{"formula": "GeSe2", "sg": "P4_12_12, no. 92", "case": "+1.5% shear strain between [100] and [001]", "xc": "DFT-PBEsol", "strong-absorption edge at α = 10 × 10⁴ cm⁻¹ [eV]": 1.677, "R at 589 nm [%]": 41.56, "index of refraction at 589 nm": 3.824, "extinction coefficient at 589 nm": 1.705, "index of refraction at 193 nm": 1.831, "extinction coefficient at 193 nm": 2.017, "observed": "unstrained GeSe2 (phase not stated): refractive index 3.32 (at 589 nm, greatest principal value)"}
{"formula": "K2NiF4-type Ca2GeO4", "sg": "I4/mmm, no. 139", "case": "+1.5% biaxial strain in the (100) plane", "xc": "DFT (LDA)", "electron effective mass m* [mₑ]": 0.42}
{"formula": "TaVO4", "sg": "Pmc2_1, no. 26", "xc": "DFT-r2SCAN", "Voigt–Reuss–Hill shear modulus [GPa]": 52.49, "Hill-averaged Young's modulus [GPa]": 134.6, "highest spin magnetic moment among all atomic sites [μB]": 1.608, "ν_VRH": 0.282, "v_L (polycrystal) [km/s]": 5.078, "shear sound speed (polycrystalline) [km/s]": 2.797}
{"formula": "Gd2AgZn", "sg": "P4/mmm, no. 123", "xc": "optB88-vdW+U+SOC", "density of states within about 0.2 eV of the Fermi energy [states/eV per atom]": 0.711, "highest spin magnetic moment among all atomic sites [μB]": 6.980, "magnitude of the largest atomic orbital magnetic moment [μB]": 0.005}
{"formula": "HfCr3Al2C2", "sg": "P3m1, no. 156", "xc": "DFT-PBEsol", "remark": "without LO-TO splitting", "highest-frequency Γ mode without LO–TO splitting [cm⁻¹]": 691}
{"formula": "GeClBr", "sg": "C2/m", "xc": "rev-vdW-DF2", "electron effective mass m* [mₑ]": 0.44}
{"formula": "Mn2Fe4CoNi5", "sg": "Pmm2, no. 25", "case": "-1% uniaxial strain along [010]", "xc": "DFT-PBEsol", "cell parameter a [Å]": 2.458, "length of lattice vector b [Å]": 3.481, "unit cell dimension c [Å]": 14.78, "ρ_calc [g/cc]": 9.004, "mean nearest-neighbour (NN) spacing [Å]": 2.437, "shortest Co–X distance (X in the first shell) [Å]": 2.404}
{"formula": "HgMg2SeTe2", "sg": "C222, no. 21", "xc": "r2SCAN-L", "calculated bandgap energy [eV]": 0.67}